Ge2Pd6Si [P-6] by DFT-PBEsol -> density of states within about 0.4 eV of the Fermi level 0.218 states/eV per atom, energy of mixing from Pd2Ge and Pd2Si in the P31m structure 6.771 meV/atom
AlN4Y3 [P-43m], F(i) (q = 0) defect, 32-atom supercell, referenced to the pure elements by DFT-PBE (remark: doubtful: it includes the strain energy of another functional's geometry) -> formation energy -4.12 eV
NbReS4, Ta(Nb) defect in a sheet, dopant: Ta, 16.7% by DFT-PBE -> ionization energy 5.75 eV
AsGa3PSb(100) [Imm2], 8.2 Å thick by DFT-PBEsol -> electron affinity 3.95 eV
Sc5AlN6 [C2/m], In substituting for Sc (site 1 of 3), 1 in 10 by AM05 (remark: doubtful: it includes the strain energy of another functional's geometry) -> substitution energy 4.98 eV
CoRh(001) [C2/m], 15.8 Å thick by DFT (LDA) -> work function 4.95 eV
GeHSi3, 2D sheet, fluorine replacing the outermost hydrogen by HSE06@PBE -> calculated smallest direct gap 1.188 eV
MoReS4 [Pmma], 2D sheet, 2-layer slab by PBE+D3(BJ) -> cleavage energy 0.60 J/m²
ScMg₄Na [F-43m], neutral Sc-on-Na antisite defect, 24-atom cell, from the pure elements by DFT-PBEsol -> formation energy -0.80 eV
Al2CTe(11-20) [R3m], 11.0 Å thick by DFT-PBE -> ionization energy 4.59 eV
Cu2O3Sr(100) [Cmmm], 7.8 Å thick by DFT-PBEsol -> surface energy 0.90 J/m²
SSe4Sn5(11-20) [R-3m], 4.2 Å thick by DFT-PBEsol -> ionization energy 4.82 eV
mullite-type Al4Bi2O9, V(O) (q = 0) defect (site 3 of 4), 30 atoms per supercell by HSEsol -> calculated widest gap near the Fermi level 2.304 eV, calculated gap between filled and empty levels 2.304 eV
Al3As3GaIn2P3 [Cm] by GLLB-SC -> calculated smallest direct gap 2.329 eV
zinc-blende CdTe [F-43m] by Stillinger-Weber (force field) -> highest zone-centre vibration of the computed cell 203.8 cm⁻¹
Ga2NP [P3m1], Si(N) defect (site 1 of 2), 1 in every 8 substituted by DFT (LDA) (remark: doubtful: it includes the strain energy of another functional's geometry) -> substitution energy 2.13 eV
fluorite MgF2 [Fm-3m] by DFT-PBE -> lattice constant a 4.995 Å, density 3.320 g/cm³, mean distance to the nearest neighbour 2.163 Å, mean distance from Mg to its 8 nearest neighbours 2.163 Å; vs measured: MgF2 (sellaite, P42/mnm): density = 3.148 g/cm³ (artificial material)
β-trigermanium tetranitride(0001), 7.8 Å thick by HSE06@PBE -> calculated band gap 1.85 eV
LaLu5Sc2O12 [Cm] by DFT (r2SCAN) -> calculated band gap 4.26 eV
Ga2Y [P6/mmm], V(Ga) (q = 0) defect, 24-atom supercell, Y-rich conditions by PET-OMat-S (machine-learned potential) -> formation energy 0.51 eV
scheelite-type zirconium orthogermanate(001), 13.2 Å thick by DFT-PBE -> calculated smallest direct gap 3.988 eV
rhombohedral elemental bismuth(11-20), 6.9 Å thick by DFT (LDA) -> calculated band gap 0.17 eV; vs measured: bulk Bi (R-3m): smallest direct gap = 0.01 eV (semimetal, gap at L point, approximate)
AlGaN2(11-20) [R3m], 7.9 Å thick by HSE06@PBE -> electron affinity 3.44 eV
NbTaMo2 [Fm-3m], (110) surface, 4.5 Å film by WC (remark: doubtful: it includes the strain energy of another functional's geometry) -> surface energy 2.91 J/m²